{"formula": "Cs2WOBrCl4", "sg": "I4mm", "xc": "PET-MAD-S 1.6 (machine-learned potential)", "C44 [GPa]": 7.91, "highest phonon frequency at q = 0 for the cell used in the calculation [cm-1]": 989.5, "excess enthalpy over a mechanical mixture of I4mm Cs2WOBr5 and I4mm Cs2WOCl5 [meV atom⁻¹]": 3.777, "νH": 0.233, "polycrystalline longitudinal elastic wave velocity vl [km s⁻¹]": 2.222, "vt (polycrystal) [km s⁻¹]": 1.311}
{"formula": "MgTi2C", "sg": "#194", "xc": "PET-OMAD-S (machine-learned potential)", "C44 [GPa]": 34.93, "νH": 0.237}
{"formula": "RhIn2", "sg": "#225", "xc": "GGA-PBEsol", "C44 [GPa]": 31.98, "νH": 0.367, "polycrystalline longitudinal elastic wave velocity vl [km s⁻¹]": 4.121, "vt (polycrystal) [km s⁻¹]": 1.890, "Debye characteristic temperature from elastic data [K]": 231.2}
{"formula": "Ra2PbTeO6", "sg": "#225", "xc": "GGA-PBEsol", "C44 [GPa]": 33.52, "νH": 0.313, "polycrystalline longitudinal elastic wave velocity vl [km s⁻¹]": 4.360, "vt (polycrystal) [km s⁻¹]": 2.274, "Debye characteristic temperature from elastic data [K]": 297.4}
{"formula": "FeNi6", "sg": "#139", "xc": "MACE-MPA-0 (machine-learned potential)", "C44 [GPa]": 134.0, "νH": 0.304, "polycrystalline longitudinal elastic wave velocity vl [km s⁻¹]": 6.120, "vt (polycrystal) [km s⁻¹]": 3.248, "Debye characteristic temperature from elastic data [K]": 484.8}
{"formula": "TiGeO4", "sg": "#88", "xc": "r²SCAN", "C44 [GPa]": 25.04, "νH": 0.372}
{"formula": "Hf2TaAu", "sg": "#123", "xc": "PET-MAD-S 1.6 (machine-learned potential)", "remark": "doubtful: it relaxed to a cell whose proportions differ from the given one's by over 8%", "C44 [GPa]": 89.47, "νH": 0.390}
{"formula": "WPd3Cu2", "sg": "#123", "xc": "MACE-MPA-0 (machine-learned potential)", "C44 [GPa]": 109.8, "νH": 0.314, "polycrystalline longitudinal elastic wave velocity vl [km s⁻¹]": 4.624, "vt (polycrystal) [km s⁻¹]": 2.407, "Debye characteristic temperature from elastic data [K]": 330.3}
{"formula": "Sr4CaTe5", "sg": "I4/mmm", "xc": "MACE-MPA-0 (machine-learned potential)", "C44 [GPa]": 16.72, "νH": 0.239, "polycrystalline longitudinal elastic wave velocity vl [km s⁻¹]": 3.737, "vt (polycrystal) [km s⁻¹]": 2.188, "Debye characteristic temperature from elastic data [K]": 216.9}
{"formula": "NiCu5Al4", "sg": "P3m1", "xc": "PET-OMat-S (machine-learned potential)", "C44 [GPa]": 17.22, "νH": 0.376}
{"formula": "YAuBi2", "sg": "P4/nmm", "xc": "PET-OMat-S (machine-learned potential)", "C44 [GPa]": 19.57, "νH": 0.383, "polycrystalline longitudinal elastic wave velocity vl [km s⁻¹]": 2.731, "vt (polycrystal) [km s⁻¹]": 1.191, "Debye characteristic temperature from elastic data [K]": 134.1}
{"formula": "SnNi2Se3", "sg": "#164", "xc": "SevenNet-l3i5 (machine-learned potential)", "C44 [GPa]": 8.62, "νH": 0.332, "polycrystalline longitudinal elastic wave velocity vl [km s⁻¹]": 2.824, "vt (polycrystal) [km s⁻¹]": 1.416, "Debye characteristic temperature from elastic data [K]": 173.0}
{"formula": "ScAsS", "sg": "P4/nmm", "xc": "PET-OMat-S (machine-learned potential)", "C44 [GPa]": 37.29, "νH": 0.255, "polycrystalline longitudinal elastic wave velocity vl [km s⁻¹]": 5.894, "vt (polycrystal) [km s⁻¹]": 3.379, "Debye characteristic temperature from elastic data [K]": 423.7}
{"formula": "ZrPtSi", "sg": "#186", "xc": "PET-MAD-S 1.6 (machine-learned potential)", "C44 [GPa]": 102.2, "νH": 0.299, "polycrystalline longitudinal elastic wave velocity vl [km s⁻¹]": 5.218, "vt (polycrystal) [km s⁻¹]": 2.796, "Debye characteristic temperature from elastic data [K]": 361.1}
{"formula": "Ti2CuAl3", "sg": "#156", "xc": "MACE-MPA-0 (machine-learned potential)", "C44 [GPa]": 48.74, "νH": 0.340}
{"formula": "BeCdSe2", "sg": "#122", "xc": "PET-OMat-S (machine-learned potential)", "C44 [GPa]": 38.28, "νH": 0.281, "polycrystalline longitudinal elastic wave velocity vl [km s⁻¹]": 4.357, "vt (polycrystal) [km s⁻¹]": 2.407, "Debye characteristic temperature from elastic data [K]": 282.1}
{"formula": "RbSrCl3", "sg": "P4/mbm", "xc": "GGA-PBEsol", "C44 [GPa]": 8.07, "νH": 0.320, "polycrystalline longitudinal elastic wave velocity vl [km s⁻¹]": 3.566, "vt (polycrystal) [km s⁻¹]": 1.834, "Debye characteristic temperature from elastic data [K]": 190.9}
{"formula": "MgLa4Cu", "sg": "#123", "xc": "PET-OMAD-S (machine-learned potential)", "remark": "doubtful: it relaxed to a cell whose proportions differ from the given one's by over 8%", "C44 [GPa]": 10.86, "νH": 0.358}
{"formula": "Rh2NiInC", "sg": "#123", "xc": "HSE", "C44 [GPa]": 40.15, "νH": 0.358, "polycrystalline longitudinal elastic wave velocity vl [km s⁻¹]": 5.645, "vt (polycrystal) [km s⁻¹]": 2.652, "Debye characteristic temperature from elastic data [K]": 380.5}
{"formula": "TaRuRhGa", "sg": "#119", "xc": "PET-OMAD-S (machine-learned potential)", "C44 [GPa]": 107.6, "νH": 0.326, "polycrystalline longitudinal elastic wave velocity vl [km s⁻¹]": 5.192, "vt (polycrystal) [km s⁻¹]": 2.637, "Debye characteristic temperature from elastic data [K]": 361.1}
{"formula": "Ni5CuAl4", "sg": "#123", "xc": "GGA-PBEsol", "C44 [GPa]": 127.6, "νH": 0.349}
{"formula": "LiSrBi", "sg": "#129", "xc": "r²SCAN", "C44 [GPa]": 24.80, "νH": 0.206, "polycrystalline longitudinal elastic wave velocity vl [km s⁻¹]": 3.314, "vt (polycrystal) [km s⁻¹]": 2.016, "Debye characteristic temperature from elastic data [K]": 214.8}
{"formula": "SrCa2MgAu4", "sg": "R-3m", "xc": "PET-OMAD-S (machine-learned potential)", "C44 [GPa]": 4.95, "νH": 0.395, "polycrystalline longitudinal elastic wave velocity vl [km s⁻¹]": 2.587, "vt (polycrystal) [km s⁻¹]": 1.077, "Debye characteristic temperature from elastic data [K]": 128.4}
{"formula": "CsRb2Ag3P2", "sg": "#166", "xc": "HSE", "C44 [GPa]": 12.20, "νH": 0.304, "polycrystalline longitudinal elastic wave velocity vl [km s⁻¹]": 2.758, "vt (polycrystal) [km s⁻¹]": 1.462, "Debye characteristic temperature from elastic data [K]": 156.3}
{"formula": "Zr4FeCu3", "sg": "#123", "xc": "r²SCAN", "remark": "doubtful", "C44 [GPa]": 36.59, "νH": 0.361, "polycrystalline longitudinal elastic wave velocity vl [km s⁻¹]": 4.842, "vt (polycrystal) [km s⁻¹]": 2.257, "Debye characteristic temperature from elastic data [K]": 293.4}
{"formula": "AlGe2Sb", "sg": "I-42d", "xc": "PET-OMat-S (machine-learned potential)", "C44 [GPa]": 39.03, "highest phonon frequency at q = 0 for the cell used in the calculation [cm-1]": 349.4, "νH": 0.237, "calculated Vickers hardness (empirical relation) [GPa]": 4.775, "polycrystalline longitudinal elastic wave velocity vl [km s⁻¹]": 4.528, "vt (polycrystal) [km s⁻¹]": 2.658}
{"formula": "MgZr2Ti", "sg": "#123", "xc": "EAM (force field)", "C44 [GPa]": 51.54, "νH": 0.354, "polycrystalline longitudinal elastic wave velocity vl [km s⁻¹]": 5.398, "vt (polycrystal) [km s⁻¹]": 2.563, "Debye characteristic temperature from elastic data [K]": 310.4}
{"formula": "Mo3Si5C8", "sg": "#160", "xc": "MACE-MPA-0 (machine-learned potential)", "C44 [GPa]": 80.31, "νH": 0.266}
{"formula": "Ta5Nb4Pd", "sg": "#123", "xc": "SevenNet-0 (machine-learned potential)", "C44 [GPa]": 11.27, "νH": 0.456, "polycrystalline longitudinal elastic wave velocity vl [km s⁻¹]": 4.125, "vt (polycrystal) [km s⁻¹]": 1.171, "Debye characteristic temperature from elastic data [K]": 151.8}
{"formula": "Mn2Pd3", "sg": "#139", "xc": "MACE-MPA-0 (machine-learned potential)", "remark": "not the ground state", "C44 [GPa]": 83.46, "νH": 0.393, "polycrystalline longitudinal elastic wave velocity vl [km s⁻¹]": 4.513, "vt (polycrystal) [km s⁻¹]": 1.898, "Debye characteristic temperature from elastic data [K]": 257.2}
{"formula": "Sn2SiGeO8", "sg": "#119", "xc": "rigid-ion Morse (force field)", "C44 [GPa]": 61.49, "νH": 0.340, "polycrystalline longitudinal elastic wave velocity vl [km s⁻¹]": 7.310, "vt (polycrystal) [km s⁻¹]": 3.598, "Debye characteristic temperature from elastic data [K]": 537.3}
{"formula": "Rh4PdPt3O8", "sg": "#166", "xc": "MACE-MPA-0 (machine-learned potential)", "C44 [GPa]": 49.88, "highest phonon frequency at q = 0 for the cell used in the calculation [cm-1]": 527.3, "excess enthalpy over a mechanical mixture of R-3m RhPdO2 and R-3m RhPtO2 [meV atom⁻¹]": 15.43, "νH": 0.377, "polycrystalline longitudinal elastic wave velocity vl [km s⁻¹]": 4.447, "vt (polycrystal) [km s⁻¹]": 1.978}